First-principles data

With r2SCAN, we obtain for InAlBiAs (I212121) an atomic volume of 30.0 A^3/atom.
Calculations on Th3Sn2N2 (C2/m) with r2SCAN+rVV10 yield a net spin moment of 0.00 μB per atom.
Calculations on MgZnSi2As4 (I-4) with diffusion Monte Carlo on cohesion (with LDA's fixed nodes, against r2SCAN) yield a change in cohesive energy on going from DFT to diffusion QMC of -0.08 eV/atom.
With r2SCAN, we obtain for magnetoplumbite-type BaGa12O19 a calculated E_gap of 3.02 eV.
With r2SCAN, we obtain for CeSiO (Cmcm) a modulus of rigidity of 56 GPa and an elastic modulus (E) of 130 GPa.
With r2SCAN, we obtain for rock-salt ScBi (Fm-3m) a D_calc of 7.77 g/cm3, an E_coh per atom of 4.00 eV/atom and a N(EF) of 0.154 per eV per atom.
With r2SCAN+U, we obtain for the Co10Ge3O16 (10-11) surface (R-3m) (remark: with the H2O split) an adsorption energy of H2O at a cation site of -2.06 eV and an E_ads(H2O) − E_ads(NH3) on a metal or metalloid ion of -0.14 eV.
Calculations on MnSn7O16 (Immm) with r2SCANh yield a D_calc of 6.81 g/cm3 and a formation energy with respect to competing phases of 25 meV atom⁻¹.